Computed values

DFT-PBE predicts that a sheet of BiSb5Se9 has an electron affinity of 5.00 eV. DFT-PBE predicts that a sheet of Hf2S3Se (+3% uniaxial strain in its plane, at right angles to a shortest lattice vector, other dimensions held) has an electron affinity of 5.01 eV. rev-vdW-DF2 predicts that a sheet of SnSc2Se4 (remark: doubtful) has an electron affinity of 5.11 eV. MS2 gives a sheet of MoSe2 (+0.75% biaxial strain in its plane) an electron affinity of 4.07 eV. HSEsol predicts that a free-standing 2D crystal of Pt₄Se₃S₃Te₂ (remark: doubtful) has an electron affinity of 4.75 eV. LDA+SOC gives a free-standing 2D crystal of Zr₂S₃Se (+1.6% biaxial strain in its plane) an electron affinity of 6.03 eV. DFT-PBEsol gives a free-standing 2D crystal of Bi₄SSe₅ an electron affinity of 5.11 eV. PBE+D3 predicts that a free-standing 2D crystal of Al₂BN₃ (-1% biaxial strain in its plane) has an electron affinity of 1.51 eV.